amorphous form of Ga2O3, O atom (bonded to 3 Ga; 2.86 Å from the defect) at interstitial H (charge -1; as H on metal; nearest metals Ga at 1.5 Å, Ga at 2.5 Å, Ga at 2.8 Å, Ga at 3.0 Å and Ga at 3.2 Å) by HSE06 on r2SCAN geometries (remark: such values missed their lab check; a learned potential made the glass; usually not the lowest form at this charge; includes a lasting rearrangement of the glass) → ¹⁷O QCC (C_Q) 6.83 MHz
HCOOH* dissociation to CHOH* + O* on F/Mo(321) with 10.8 F atoms/nm², 1.11 nm² cell by rev-vdW-DF2 (remark: not checked against measurements) → reaction energy E_rxn, non-interacting separate adsorbates -0.64 eV
sublimation Al2(C4H11OSi)2(CH2SiMe3)4(s) → Al2(C4H11OSi)2(CH2SiMe3)4(g) (C4H11OSi has SMILES C[Si](C)(C)C[O-], CH2SiMe3 has SMILES C[Si](C)(C)[CH2-]), molecular crystal, space group P-1, 2 formula units per primitive cell, hypothetical packing copied from the Ga analogue by rev-vdW-DF2 (remark: this method missed its lab check on differences between like compounds; probably too high, as the crystal has no thermal expansion or disorder) → entropy change from crystal to vapour at 298 K and a pressure of 1 bar 297 J/(mol K)
wurtzite AlN (space group P63mc), B on Al's site next to a vacancy of N, net spin 1 μB at charge +2 and 0 μB at charge +1 by r²SCAN (remark: such values missed their lab check) → full width at half maximum of the emission band at 0 K for electron capture at charge +2 0.56 eV
silicon (100) surface in the 2×1 reconstruction with one chlorine atom bonded to each dimer atom, C atom (in C7H6O; bonded to H and 2 C; one of 5 alike) of reacted benzaldehyde (inserted into a surface Si-Si bond), coverage 0.85 per nm² by HSE06 ΔSCF on r2SCAN+rVV10 geometries (remark: not checked against measurements; other products may be lower) → core-level C 1s binding-energy shift (relative to C bonded to H and 2 C in gaseous benzaldehyde, a mean over 5 such atoms) -1.31 eV
fluorine-doped cubic SrTiO3 (space group Pm-3m), 4.17% O-site substitution, 2.1×10²¹ cm⁻³, periodic array of neutral dopants, at the undoped r2SCAN lattice, no spin-orbit coupling by r²SCAN (remark: not checked against measurements; forms that distort the whole host were lower) → shift of the valence band maximum on doping, referenced to the host atomic cores -0.081 eV, unfolded weight at the valence band edge Ev 85 %, F contribution to the valence band maximum 0.1 %, conduction-band shift ΔEc relative to the undoped crystal, aligned at the host cores 0.128 eV, conduction-band-edge spectral weight after doping 97 %, projection of the CBM state onto F 0.0 %
Al2O3/In0.5Ga0.5As(001) stack (As-terminated substrate), As atom (bonded to 1 H at 1.53 Å, 2 Ga at 2.49 to 2.50 Å and 1 In at 2.66 Å; bonded to the added H; 9.7 Å into the In0.5Ga0.5As from the other interface) at interstitial H (charge +1; 9.0 Å into the In0.5Ga0.5As from the interface) in a stack by r2SCAN ΔSCF on HSE06 geometries (remark: atoms' shifts narrowly missed their lab check; one small model of the interface; the alloy is an ordered stand-in) → As 3d core-level shift relative to the same atom in the defect-free structure 0.89 eV
anatase (titanium(IV) oxide), missing Ti atom (V_Ti), net spin 0 μB at charge -2 and 1 μB at charge -3, in a metastable form at charge -2 by DD-r2SCAN (remark: one charge is never the lowest (negative U)) → mass-weighted atomic displacement between the relaxed -2 and -3 charge states 5.18 amu^½ Å, largest single-atom relaxation between charge states -2 and -3 1.06 Å
Al2SbAs (space group P-4m2), Fe on Al's site, an ordered alloy by DD-RSH-CAM (remark: may be too deep; this method missed its lab check on levels) → full width at half maximum of the emission band at 300 K for electron capture at charge 0 0.22 eV
amorphous Si40O40N18C10H14 cell representing SiOCN with 11 at.% H, reaction Si-N + H2S → Si-SH + H-N of one molecule with one Si-N bond, at one 1.74 Å bond picked as typical, with the attacked Si bonded to 3 O and 1 N, and the leaving N to 1 H and 2 Si at angles of 107° and 139° to the bond by rev-vdW-DF2 on r2SCAN+rVV10 geometries (remark: barely checked against measurements; the glass is a bond-switching model; probably about 0.2 eV too low, to judge by coupled cluster on molecules; the attacked bond doesn't fully break) → ETS (vs. free gas + empty glass) 2.14 eV, activation energy Ea from the lowest-energy pre-reaction state at the bond 2.53 eV
bare Pd(111), C atom (bonded to 3 H and N; one of 2 alike) of intact adsorbed SiMe3(NMe2), coverage 0.95 per nm² by r2SCAN ΔSCF on r2SCAN+rVV10 geometries (remark: not checked against measurements) → core-level C 1s binding-energy shift (relative to C bonded to 3 H and N in gaseous SiMe3(NMe2), after adding the adsorbate-free surface's work function) -0.73 eV, initial-state C 1s CLS (ref.: C bonded to 3 H and N in gas-phase DMATMS, work function Φ of the adsorbate-free surface added) 1.72 eV, C 1s final-state shift relative to C bonded to 3 H and N in gas-phase DMATMS (vacuum-referenced by adding the adsorbate-free surface's work function) -2.45 eV
COOH* on Ru(0001) bearing 1.9 pre-adsorbed 1,3-cyclohexadiene (chd) molecules per nm², 1.59 nm² cell, chd: 1,3-cyclohexadiene by rev-vdW-DF2 → nearest surface Ru distance from adsorbate O 2.18 Å, nearest surface Ru distance from adsorbate C 2.03 Å, d_max(O-C) within the adsorbate 1.36 Å, r(O–H) within the adsorbate 0.98 Å
alpha-aluminum(III) oxide (space group R-3c, No. 167), C-Y pair (C_Al–Y_Al), charge +2, spin 1/2, about C1 symmetry, nucleus: O with 2 Al at 1.76 to 1.81 Å and 1 Y at 2.02 Å, 2.39 Å from the atom with the most spin by PBEsol on HSE06 geometries → isotropic ¹⁷O hyperfine constant A_iso -15.9 MHz, uniaxial hyperfine constant b of the oxygen-17 nucleus (A∥ = a + 2b) -22.4 MHz, CQ(¹⁷O) -1.63 MHz, integrated spin magnetization in the atom's Voronoi volume 0.142 electrons
a-In-Ga-O (cation ratio In:Ga = 1:1), In atom (with a share of the trapped electrons; neighbours O at 2.11, 2.20, 2.24 and 2.33 Å; nearest metal In at 2.66 Å; 3.5 Å from the defect) at interstitial H (charge -1; as a hydroxyl; nearest metals Ga at 2.3 Å, Ga at 2.6 Å, In at 2.6 Å, Ga at 2.6 Å and In at 2.7 Å) by r²SCAN (remark: not checked against measurements; a learned potential made the glass; metals trap two of the electrons, and in HSE06 such forms are almost never as stable as charge +1; includes a lasting rearrangement of the glass; without the cell's charged background, about 0.2 eV higher per unit of positive charge; with the core hole its sign may differ) → In 1s binding energy shift without final-state effects, relative to the In average in the defect-free film 0.07 eV, initial-state indium 1s core-electron binding energy minus that of the same atom without the defect 0.06 eV
gas-phase abstraction Pt(CH3)2(cod) + F → Pt(CH2)(CH3)(cod) + HF, cod: 1,5-cyclooctadiene by ωB97X-D3(BJ) → Hirshfeld charge of Pt in the first product 0.35 e, d(F–H) of the new bond in the second product 0.93 Å, Mayer bond order of the new F-H bond in the second product 0.97, Hirshfeld charge on F in the second product -0.22 e
zb-AlN:Ca,Sn with Ca on 25% and Sn on 25% of cation sites, stress-free, one quasi-random Al24Ca12Sn12N48 cell by HSE06 on r2SCAN+rVV10 geometries (remark: not checked against measurements) → valence band offset relative to the wurtzite phase (anion-aligned) -0.05 eV, ΔCBM vs. wurtzite, anion alignment 0.01 eV
amorphous In-Ga-Zn oxide (In:Ga:Zn = 4:1:1), O atom (neighbours Zn at 1.93 Å (which has 4 O), In at 2.11 Å (6 O), In at 2.15 Å (5 O), In at 2.53 Å (4 O); 3.1 Å from the defect) at an O vacancy (charge 0; the missing O was bonded to 4 In; nearest metals In at 1.8 Å, In at 2.1 Å, In at 2.2 Å, In at 2.8 Å and In at 3.5 Å), 1 eV broadening, energy scale calibrated to ZnO's measured peak by r2SCAN with a full core hole (remark: not checked against measurements; a learned potential made the glass; includes a lasting rearrangement of the glass) → oxygen K-edge photoabsorption cross section at peak 1 of 4 0.99 Mb, absolute height of the 2nd of 4 peaks in the oxygen K-edge absorption spectrum 0.71 Mb, σ_abs at the 3rd of 4 O K-edge peaks 0.63 Mb, σ_abs at the 4th of 4 O K-edge maxima 0.38 Mb
clean (-111)-oriented monoclinic ZrO2 surface, surface Zr atom (bonded to 6 O, and to F of the adsorbate; 0.8 Å below the adsorbate-free surface's top heavy atom; one of 2 alike) beside reacted CF2 (split into CF (on O and Zr) and F (on Zr)), coverage 0.75 per nm² by HSE06 ΔSCF on r2SCAN+rVV10 geometries (remark: its lab check passed, but had no case like this; other products may be lower; less sure for a transition metal in a compound) → ΔEB(Zr 3d5/2) relative to the substrate line 0.00 eV
Zn2SnO4 (P4122) with Zr on 3.12% of the Zn sites (7.7×10²⁰ cm⁻³), periodic array of neutral dopants, site beside 6 O, at the undoped r2SCAN lattice, site symmetry 2, no spin-orbit coupling by r²SCAN (remark: not checked against measurements; another form is close in energy, and other methods may prefer it) → average energy of the resonant Zr d level in the conduction band (VBM = 0) 4.43 eV, lowest energy of the zirconium d level in the conduction band, referenced to the top of the valence band 3.98 eV, Zr d-level top in the CB (relative to VBM) 4.77 eV, fractional occupation of the Zr d level in the conduction band 0.0 %, Zr character of the Zr d level in the conduction band 51 %
a-In-Ga-O (cation ratio In:Ga = 1:5), In atom (bonded to 6 O at 2.12 to 2.57 Å), defect-free, quenched sample 7 by LAK on r2SCAN geometries (remark: such values missed their lab check, which had only other elements; a learned potential made the glass) → C_Q(¹¹⁵In) 222 MHz
gas-phase formation of InH2Cl and BH2Cl from InHCl2 and BH3 via ligand exchange by ωB97X-D3(BJ) → internuclear separation of the reacting In–Cl bond in the first reactant 2.30 Å, Mayer bond order of the first reactant's reacting indium–chlorine bond 1.02, Hirshfeld atomic charge on indium in reactant 1 0.62 e, R_B–H (reacting bond in reactant 2) 1.20 Å, MBO(B–H) for the reacting bond in the second reactant 0.98, Hirshfeld partial charge on the B atom of the second reactant 0.18 e
low-density SiO2 glass, reaction Si-O + NH3 → Si-NH2 + H-O of one molecule with one Si-O bond, at one 1.63 Å bond picked for a low transition state and for a low product, with the attacked Si bonded to 4 O, and the leaving O to 2 Si at an angle of 160° to the bond by r2SCAN+rVV10 (remark: this method missed its lab check on reaction energies; the glass is a bond-switching model) → reaction free energy ΔG (T = 25 °C, p = 1 bar for each gas) 0.38 eV, reaction free energy ΔG (T = 400 °C, p = 1 bar for each gas) 0.99 eV, reaction free energy ΔG (T = 900 °C, p = 1 bar for each gas) 1.75 eV
zb-GaN:Mg,Mo with Mg on 6.25% and Mo on 2.08% of cation sites, stress-free, one quasi-random Ga44Mg3MoN48 cell by LDA (remark: not checked against measurements) → energy difference from the wurtzite phase, E − E_wurtzite 5.3 meV per formula unit
a-SiOₓ (x = 1.5, Si44O66 model), reaction Si-O + H2 → Si-H + H-O of one molecule with one Si-O bond, at one 1.65 Å bond picked for a low product, with the attacked Si bonded to 2 O and 2 Si, and the leaving O to 2 Si at an angle of 153° to the bond, with the molecule beside it, before it reacts by r2SCAN+rVV10 (remark: the glass is a bond-switching model) → Bader charge on the attacked Si atom 1.60 e, QTAIM charge of the leaving O atom -1.64 e, Bader charge on the attacking H atom of the molecule 0.02 e, atoms-in-molecules (AIM) net charge of the transferred hydrogen -0.02 e